DFT results

[HSE06 hybrid DFT] CaAg2Ge2 (I4/mmm), +2% uniaxial strain along [110]: average DOS within approximately ±0.2 eV of the Fermi level = 0.263 states/eV per atom, ΔE vs. the undeformed cell = 1.296 meV/atom, axial stress under uniaxial loading (tensile positive) = 1.195 GPa
[DFT (PBEsol)] SrPdAs (P6_3/mmc, #194): average DOS within approximately ±0.2 eV of the Fermi level = 0.709 states/eV per atom
[r²SCAN+SOC] ZrTaGa (Imma): average DOS within approximately ±0.2 eV of the Fermi level = 0.763 states/eV per atom
[r2SCAN meta-GGA] NbPt2Al (P4/mmm, #123): average DOS within approximately ±0.2 eV of the Fermi level = 0.614 states/eV per atom, average vF = 4.354 10⁵ m/s, direction-averaged Drude plasma frequency = 5.761 eV, Drude plasma frequency for light polarized in the basal plane = 6.110 eV, Drude plasma energy ħω_p along the c axis = 4.989 eV, (ρλ)_avg over directions = 9.422 10⁻¹⁶ Ω m²
[DFT (PBEsol)] Ir5Al4Ge (P4/mmm, #123), -2% uniaxial strain along [110]: average DOS within approximately ±0.2 eV of the Fermi level = 0.298 states/eV per atom, axial stress under uniaxial loading (tensile positive) = -3.447 GPa
[DFT (PBEsol)] Ti3Mo3Ge2Si (P-62m, #189), +2% uniaxial strain along [0001], other dimensions held: average DOS within approximately ±0.2 eV of the Fermi level = 0.894 states/eV per atom, ΔE vs. the undeformed cell = 5.088 meV/atom, axial stress under uniaxial loading (tensile positive) = 5.165 GPa
[r²SCAN+SOC] Y2ZnC (P6_3/mmc, #194): average DOS within approximately ±0.2 eV of the Fermi level = 0.928 states/eV per atom
[DFT (PBEsol)] RuAuBi2O6 (R3, #146): average DOS within approximately ±0.2 eV of the Fermi level = 0.488 states/eV per atom, spin polarisation of the electronic states near the Fermi level = -3.42 %, maximum local spin moment = 0.147 Bohr magnetons
[HSE12s] MgNi2Al (P4/mmm, #123): average DOS within approximately ±0.2 eV of the Fermi level = 0.396 states/eV per atom, average vF = 6.571 10⁵ m/s
[DFT (PBEsol)] Ni2CuAl (I4/mmm, #139), +1% biaxial strain in the (001) plane: average DOS within approximately ±0.2 eV of the Fermi level = 0.317 states/eV per atom, average vF = 6.874 10⁵ m/s
[DFT (PBEsol)] PdPtGeSi (Pmc2_1, #26), on the lattice of CoPtGeSi: average DOS within approximately ±0.2 eV of the Fermi level = 0.225 states/eV per atom
[rVV10] Sn3STe5 (P3m1, #156): average DOS within approximately ±0.2 eV of the Fermi level = 0.636 states/eV per atom
[DFT (PBEsol)] ZrRhAl2 (P4/mmm, #123): average DOS within approximately ±0.2 eV of the Fermi level = 0.621 states/eV per atom, average vF = 4.326 10⁵ m/s, VRH shear modulus G = 63.50 GPa, E_Hill = 166.3 GPa, elastic stiffness c11 = 206.3 GPa, elastic stiffness c12 = 144.3 GPa
[DFT (PBEsol)] WMoSi2 (Imm2, #44): average DOS within approximately ±0.2 eV of the Fermi level = 0.364 states/eV per atom, average vF = 4.511 10⁵ m/s, VRH shear modulus G = 111.7 GPa, E_Hill = 287.1 GPa, direction-averaged Drude plasma frequency = 3.813 eV, (ρλ)_avg over directions = 16.34 10⁻¹⁶ Ω m²
[AM05] AlB3As4 (R3m), at 20 GPa: average DOS within approximately ±0.2 eV of the Fermi level = 0.167 states/eV per atom
[r2SCAN meta-GGA] LaPd2Cd (R-3m, #166): average DOS within approximately ±0.2 eV of the Fermi level = 0.494 states/eV per atom, average vF = 5.298 10⁵ m/s, direction-averaged Drude plasma frequency = 4.738 eV, Drude plasma frequency for light polarized in the basal plane = 5.354 eV, Drude plasma energy ħω_p along the c axis = 3.164 eV, (ρλ)_avg over directions = 14.46 10⁻¹⁶ Ω m²
[r2SCAN meta-GGA] Ca2Ga2In (Immm, #71): average DOS within approximately ±0.2 eV of the Fermi level = 0.559 states/eV per atom, direction-averaged Drude plasma frequency = 5.267 eV, (ρλ)_avg over directions = 14.56 10⁻¹⁶ Ω m²
[r²SCAN+rVV10] MgRhZn (Amm2, #38), +1% biaxial strain in the (100) plane: average DOS within approximately ±0.2 eV of the Fermi level = 0.245 states/eV per atom
[DFT (PBEsol)] Ba2SbZnN (P4/mmm, #123) (remark: doubtful): average DOS within approximately ±0.2 eV of the Fermi level = 0.598 states/eV per atom
[r2SCAN meta-GGA] LaYAl2 (Amm2, #38), on the lattice of LaYGa2: average DOS within approximately ±0.2 eV of the Fermi level = 0.763 states/eV per atom, average vF = 2.454 10⁵ m/s, direction-averaged Drude plasma frequency = 2.281 eV, (ρλ)_avg over directions = 27.87 10⁻¹⁶ Ω m²
[HSE06 hybrid DFT] Nb5VSn2 (P-4m2, #115): average DOS within approximately ±0.2 eV of the Fermi level = 1.033 states/eV per atom
[HSE06 hybrid DFT] PtTe5 (Cmmm, #65), at 1.5 GPa: average DOS within approximately ±0.2 eV of the Fermi level = 0.238 states/eV per atom
[r²SCAN+D3(BJ)-ATM] NbBS (R-3m): average DOS within approximately ±0.2 eV of the Fermi level = 0.186 states/eV per atom
[SCAN+rVV10] CoSn2 (cobalt distannide) (Fm-3m, #225), +0.5% biaxial strain in the (001) plane: average DOS within approximately ±0.2 eV of the Fermi level = 0.552 states/eV per atom, average vF = 5.928 10⁵ m/s, ΔE vs. the undeformed cell = 1.152 meV/atom, average of the two in-plane principal stresses (tension taken as positive) = 1.013 GPa
[HSE06 hybrid DFT] HfZr2Pt3Sn3 (Amm2, #38), on the lattice of HfZr2Pt3Zn3: average DOS within approximately ±0.2 eV of the Fermi level = 0.506 states/eV per atom
[mBEEF] BaSrPdSi (R3m, #160): average DOS within approximately ±0.2 eV of the Fermi level = 0.555 states/eV per atom
[r2SCAN meta-GGA] MoGeSi (I4mm): average DOS within approximately ±0.2 eV of the Fermi level = 0.083 states/eV per atom, direction-averaged Drude plasma frequency = 2.166 eV, Drude plasma frequency for light polarized in the basal plane = 2.043 eV, Drude plasma energy ħω_p along the c axis = 2.392 eV, (ρλ)_avg over directions = 63.06 10⁻¹⁶ Ω m², basal-plane ρλ = 67.34 10⁻¹⁶ Ω m²
[HSE06 hybrid DFT] RuB (ruthenium monoboride) (P-6m2, #187), +3.6% biaxial strain in the (11-20) plane: average DOS within approximately ±0.2 eV of the Fermi level = 0.216 states/eV per atom, average vF = 8.221 10⁵ m/s, ΔE vs. the undeformed cell = 57.06 meV/atom, average of the two in-plane principal stresses (tension taken as positive) = 24.48 GPa
[HSE06 hybrid DFT] InGe2 (C2/m, #12) (remark: doubtful): average DOS within approximately ±0.2 eV of the Fermi level = 0.399 states/eV per atom, average vF = 12.70 10⁵ m/s
[SG4] La3Zn2Sn (P4/mmm, #123), on the lattice of La3Zn2Al: average DOS within approximately ±0.2 eV of the Fermi level = 0.910 states/eV per atom
[vdW-DF-cx] Mg2Os2P (P4/mbm, #127): average DOS within approximately ±0.2 eV of the Fermi level = 0.255 states/eV per atom
[HSE06 hybrid DFT] DyFe2O6 (P-31m, #162): average DOS within approximately ±0.2 eV of the Fermi level = 0.175 states/eV per atom, maximum local spin moment = 4.918 Bohr magnetons